Calculated properties

SrRh2B2 (space group #70), (010) facet, d_slab = 4.7 Å by r2SCAN+D3(BJ)-ATM -> work function 3.76 eV